First-principles data

barium hafnium zirconium sulfide Ba$_2$HfZrS$_6$ [Fm$\bar{3}$m, #225], conduction electrons by r²SCAN + spin-orbit coupling (remark: The undoped crystal's own electrons and holes change the coefficient by 10 μV/K or more up to 10¹⁸ per cm³ at 900 K, and the second set's often at heavier doping and lower temperature too. Those values hang on the gap, and on giving electrons and holes the same relaxation time. r2SCAN usually makes a gap too narrow. HSE06 gives these bands a gap of 1.25 eV) => Seebeck coefficient (1e+18 cm⁻³ doping, 900 K) -408 μV K⁻¹, Seebeck coefficient (1e+19 cm⁻³ doping, 900 K) -442 μV K⁻¹, Seebeck coefficient (1e+20 cm⁻³ doping, 900 K) -260 μV K⁻¹, Seebeck coefficient (1e+21 cm⁻³ doping, 900 K) -95 μV K⁻¹
half-Heusler TiPdSn, valence-band holes by r²SCAN + spin-orbit coupling (remark: The undoped crystal's own electrons and holes change the coefficient by 10 μV/K or more up to 10¹⁹ per cm³ at 600 K and up to 10²⁰ at 900 K, and the second set's often at heavier doping and lower temperature too. Those values, of which some even have their sign reversed, hang on the gap, and on giving electrons and holes the same relaxation time. HSE06 gives these bands a gap of 0.71 eV) => Seebeck coefficient (1e+18 cm⁻³ doping, 900 K) -9 μV K⁻¹, Seebeck coefficient (1e+19 cm⁻³ doping, 900 K) 82 μV K⁻¹, Seebeck coefficient (1e+20 cm⁻³ doping, 900 K) 348 μV K⁻¹, Seebeck coefficient (1e+21 cm⁻³ doping, 900 K) 206 μV K⁻¹
KBa4Sb3O [I4/mcm], holes by HSE06 + spin-orbit coupling => Seebeck coefficient (1e+18 cm⁻³ doping, 900 K) 734 μV K⁻¹, Seebeck coefficient (1e+19 cm⁻³ doping, 900 K) 550 μV K⁻¹, Seebeck coefficient (1e+20 cm⁻³ doping, 900 K) 351 μV K⁻¹, Seebeck coefficient (1e+21 cm⁻³ doping, 900 K) 144 μV K⁻¹
strontium rhodium tantalum oxide Sr$_4$RhTaO$_8$ [Cmmm, #65], valence-band holes by HSE06 + spin-orbit coupling => Seebeck coefficient (1e+18 cm⁻³ doping, 900 K) 787 μV K⁻¹, Seebeck coefficient (1e+19 cm⁻³ doping, 900 K) 589 μV K⁻¹, Seebeck coefficient (1e+20 cm⁻³ doping, 900 K) 391 μV K⁻¹, Seebeck coefficient (1e+21 cm⁻³ doping, 900 K) 193 μV K⁻¹
fcc scandium trihydride, valence-band holes by HSE06 + spin-orbit coupling => Seebeck coefficient (1e+18 cm⁻³ doping, 900 K) -17 μV K⁻¹, Seebeck coefficient (1e+19 cm⁻³ doping, 900 K) -17 μV K⁻¹, Seebeck coefficient (1e+20 cm⁻³ doping, 900 K) -16 μV K⁻¹, Seebeck coefficient (1e+21 cm⁻³ doping, 900 K) -4 μV K⁻¹
ZrW$_2$O$_8$ (zirconium tungstate) [P$\bar{3}$m1, #164], conduction electrons by HSE06 + spin-orbit coupling => Seebeck coefficient (1e+18 cm⁻³ doping, 900 K) -703 μV K⁻¹, Seebeck coefficient (1e+19 cm⁻³ doping, 900 K) -506 μV K⁻¹, Seebeck coefficient (1e+20 cm⁻³ doping, 900 K) -312 μV K⁻¹, Seebeck coefficient (1e+21 cm⁻³ doping, 900 K) -143 μV K⁻¹
In$_2$Te$_5$ (diindium pentatelluride) [I4/m, #87], valence-band holes by r²SCAN + spin-orbit coupling (remark: The undoped crystal's own electrons and holes change the coefficient by 10 μV/K or more up to 10¹⁸ per cm³ at 900 K, and the second set's often at heavier doping and lower temperature too. Those values hang on the gap, and on giving electrons and holes the same relaxation time. r2SCAN usually makes a gap too narrow. HSE06 gives these bands a gap of 1.45 eV) => Seebeck coefficient (1e+18 cm⁻³ doping, 900 K) 638 μV K⁻¹, Seebeck coefficient (1e+19 cm⁻³ doping, 900 K) 518 μV K⁻¹, Seebeck coefficient (1e+20 cm⁻³ doping, 900 K) 321 μV K⁻¹, Seebeck coefficient (1e+21 cm⁻³ doping, 900 K) 127 μV K⁻¹
Cu$_3$PSe$_2$S$_2$ [Pmn2$_1$, #31], valence-band holes by r²SCAN + spin-orbit coupling (remark: The undoped crystal's own electrons and holes change the coefficient by 10 μV/K or more up to 10¹⁹ per cm³ at 900 K, and the second set's often at heavier doping and lower temperature too. Those values hang on the gap, and on giving electrons and holes the same relaxation time. r2SCAN usually makes a gap too narrow. HSE06 gives these bands a gap of 1.56 eV) => Seebeck coefficient (1e+18 cm⁻³ doping, 900 K) 110 μV K⁻¹, Seebeck coefficient (1e+19 cm⁻³ doping, 900 K) 490 μV K⁻¹, Seebeck coefficient (1e+20 cm⁻³ doping, 900 K) 332 μV K⁻¹, Seebeck coefficient (1e+21 cm⁻³ doping, 900 K) 158 μV K⁻¹
B1 lanthanum bismuthide, valence-band holes by r²SCAN + spin-orbit coupling (remark: The undoped crystal's own electrons and holes change the coefficient by 10 μV/K or more up to 10²⁰ per cm³ at 300 K, up to 10²⁰ at 600 K and up to 10²¹ at 900 K, and the second set's often at heavier doping and lower temperature too. Those values, of which some even have their sign reversed, hang on the overlap, and on giving electrons and holes the same relaxation time. r2SCAN can close a real gap. HSE06 gives these bands no gap) => Seebeck coefficient (1e+18 cm⁻³ doping, 900 K) -17 μV K⁻¹, Seebeck coefficient (1e+19 cm⁻³ doping, 900 K) -16 μV K⁻¹, Seebeck coefficient (1e+20 cm⁻³ doping, 900 K) -9 μV K⁻¹, Seebeck coefficient (1e+21 cm⁻³ doping, 900 K) 58 μV K⁻¹
Ba3SrN2F2 [Cm], electrons by r²SCAN + spin-orbit coupling => Seebeck coefficient (1e+18 cm⁻³ doping, 900 K) -672 μV K⁻¹, Seebeck coefficient (1e+19 cm⁻³ doping, 900 K) -476 μV K⁻¹, Seebeck coefficient (1e+20 cm⁻³ doping, 900 K) -281 μV K⁻¹, Seebeck coefficient (1e+21 cm⁻³ doping, 900 K) -108 μV K⁻¹
K3NaW2O8 [C2/c], electrons by r²SCAN + spin-orbit coupling (remark: The electrons are so heavy that they may hop rather than move in bands, which the calculation assumes) => Seebeck coefficient (1e+18 cm⁻³ doping, 900 K) -801 μV K⁻¹, Seebeck coefficient (1e+19 cm⁻³ doping, 900 K) -603 μV K⁻¹, Seebeck coefficient (1e+20 cm⁻³ doping, 900 K) -405 μV K⁻¹, Seebeck coefficient (1e+21 cm⁻³ doping, 900 K) -213 μV K⁻¹
Dy$_2$O$_3$ (dysprosium oxide) [P$\bar{3}$m1, #164], valence-band holes by HSE06 hybrid DFT => Seebeck coefficient (1e+18 cm⁻³ doping, 900 K) 792 μV K⁻¹, Seebeck coefficient (1e+19 cm⁻³ doping, 900 K) 594 μV K⁻¹, Seebeck coefficient (1e+20 cm⁻³ doping, 900 K) 400 μV K⁻¹, Seebeck coefficient (1e+21 cm⁻³ doping, 900 K) 232 μV K⁻¹
strontium magnesium hydride Sr$_2$MgH$_6$ [P$\bar{3}$m1, #164], valence-band holes by HSE06 + spin-orbit coupling => Seebeck coefficient (1e+18 cm⁻³ doping, 900 K) 726 μV K⁻¹, Seebeck coefficient (1e+19 cm⁻³ doping, 900 K) 528 μV K⁻¹, Seebeck coefficient (1e+20 cm⁻³ doping, 900 K) 330 μV K⁻¹, Seebeck coefficient (1e+21 cm⁻³ doping, 900 K) 139 μV K⁻¹
Bi2MgS4 [C2/m], holes by HSE06 + spin-orbit coupling => Seebeck coefficient (1e+18 cm⁻³ doping, 900 K) 725 μV K⁻¹, Seebeck coefficient (1e+19 cm⁻³ doping, 900 K) 527 μV K⁻¹, Seebeck coefficient (1e+20 cm⁻³ doping, 900 K) 330 μV K⁻¹, Seebeck coefficient (1e+21 cm⁻³ doping, 900 K) 148 μV K⁻¹
La$_6$BO$_6$N$_3$ [Cmcm, #63], valence-band holes by HSE06 + spin-orbit coupling => Seebeck coefficient (1e+18 cm⁻³ doping, 900 K) 729 μV K⁻¹, Seebeck coefficient (1e+19 cm⁻³ doping, 900 K) 530 μV K⁻¹, Seebeck coefficient (1e+20 cm⁻³ doping, 900 K) 331 μV K⁻¹, Seebeck coefficient (1e+21 cm⁻³ doping, 900 K) 122 μV K⁻¹
SrZn2O3 [Immm], electrons by HSE06 + spin-orbit coupling => Seebeck coefficient (1e+18 cm⁻³ doping, 900 K) -487 μV K⁻¹, Seebeck coefficient (1e+19 cm⁻³ doping, 900 K) -292 μV K⁻¹, Seebeck coefficient (1e+20 cm⁻³ doping, 900 K) -121 μV K⁻¹
titanium nickel antimonide Ti$_3$Ni$_4$Sb$_4$ [I$\bar{4}$2m, #121], valence-band holes by r²SCAN + spin-orbit coupling (remark: The undoped crystal's own electrons and holes change the coefficient by 10 μV/K or more up to 10¹⁸ per cm³ at 600 K and up to 10²⁰ at 900 K, and the second set's often at heavier doping and lower temperature too. Those values, of which some even have their sign reversed, hang on the gap, and on giving electrons and holes the same relaxation time. HSE06 gives these bands a gap of 0.81 eV) => Seebeck coefficient (1e+18 cm⁻³ doping, 900 K) -41 μV K⁻¹, Seebeck coefficient (1e+19 cm⁻³ doping, 900 K) 221 μV K⁻¹, Seebeck coefficient (1e+20 cm⁻³ doping, 900 K) 396 μV K⁻¹, Seebeck coefficient (1e+21 cm⁻³ doping, 900 K) 216 μV K⁻¹
CaTiF$_6$ (calcium hexafluorotitanate) [Fm$\bar{3}$m, #225], conduction electrons by HSE06 + spin-orbit coupling (remark: The electrons are so heavy that they may hop rather than move in bands, which the calculation assumes) => Seebeck coefficient (1e+18 cm⁻³ doping, 900 K) -887 μV K⁻¹, Seebeck coefficient (1e+19 cm⁻³ doping, 900 K) -688 μV K⁻¹, Seebeck coefficient (1e+20 cm⁻³ doping, 900 K) -490 μV K⁻¹, Seebeck coefficient (1e+21 cm⁻³ doping, 900 K) -290 μV K⁻¹
Al2GeS [I-42d], electrons by HSE06 + spin-orbit coupling => Seebeck coefficient (1e+18 cm⁻³ doping, 900 K) -590 μV K⁻¹, Seebeck coefficient (1e+19 cm⁻³ doping, 900 K) -393 μV K⁻¹, Seebeck coefficient (1e+20 cm⁻³ doping, 900 K) -209 μV K⁻¹, Seebeck coefficient (1e+21 cm⁻³ doping, 900 K) -76 μV K⁻¹
Th$_2$B$_2$C$_3$ [Pnnm, #58], valence-band holes by r²SCAN + spin-orbit coupling (remark: The undoped crystal's own electrons and holes change the coefficient by 10 μV/K or more up to 10²¹ per cm³ at 300 K, up to 10²¹ at 600 K and up to 10²¹ at 900 K, and the second set's often at heavier doping and lower temperature too. Those values, of which some even have their sign reversed, hang on the overlap, and on giving electrons and holes the same relaxation time. r2SCAN can close a real gap. HSE06 gives these bands no gap) => Seebeck coefficient (1e+18 cm⁻³ doping, 900 K) -33 μV K⁻¹, Seebeck coefficient (1e+19 cm⁻³ doping, 900 K) -33 μV K⁻¹, Seebeck coefficient (1e+20 cm⁻³ doping, 900 K) -33 μV K⁻¹, Seebeck coefficient (1e+21 cm⁻³ doping, 900 K) -24 μV K⁻¹
CuAu-ordered Ga$_2$AsP, conduction electrons by r²SCAN + spin-orbit coupling => Seebeck coefficient (1e+18 cm⁻³ doping, 900 K) -672 μV K⁻¹, Seebeck coefficient (1e+19 cm⁻³ doping, 900 K) -475 μV K⁻¹, Seebeck coefficient (1e+20 cm⁻³ doping, 900 K) -287 μV K⁻¹, Seebeck coefficient (1e+21 cm⁻³ doping, 900 K) -131 μV K⁻¹
Ga3AlN4 [Pm], holes by HSE06 + spin-orbit coupling => Seebeck coefficient (1e+18 cm⁻³ doping, 900 K) 771 μV K⁻¹, Seebeck coefficient (1e+19 cm⁻³ doping, 900 K) 573 μV K⁻¹, Seebeck coefficient (1e+20 cm⁻³ doping, 900 K) 376 μV K⁻¹, Seebeck coefficient (1e+21 cm⁻³ doping, 900 K) 191 μV K⁻¹
zinc-blende InAs [F-43m], holes by r²SCAN + spin-orbit coupling (remark: The undoped crystal's own electrons and holes change the coefficient by 10 μV/K or more up to 10¹⁹ per cm³ at 300 K, up to 10¹⁹ at 600 K and up to 10²⁰ at 900 K, and the second set's often at heavier doping and lower temperature too. Those values, of which some even have their sign reversed, hang on the gap, and on giving electrons and holes the same relaxation time. r2SCAN usually makes a gap too narrow. HSE06 gives these bands a gap of 0.32 eV) => Seebeck coefficient (1e+18 cm⁻³ doping, 900 K) -58 μV K⁻¹, Seebeck coefficient (1e+19 cm⁻³ doping, 900 K) 93 μV K⁻¹, Seebeck coefficient (1e+20 cm⁻³ doping, 900 K) 236 μV K⁻¹, Seebeck coefficient (1e+21 cm⁻³ doping, 900 K) 111 μV K⁻¹
zirconium tin fluoride ZrSnF$_6$ [P2/c, #13], conduction electrons by r²SCAN + spin-orbit coupling => Seebeck coefficient (1e+18 cm⁻³ doping, 900 K) -735 μV K⁻¹, Seebeck coefficient (1e+19 cm⁻³ doping, 900 K) -536 μV K⁻¹, Seebeck coefficient (1e+20 cm⁻³ doping, 900 K) -339 μV K⁻¹, Seebeck coefficient (1e+21 cm⁻³ doping, 900 K) -150 μV K⁻¹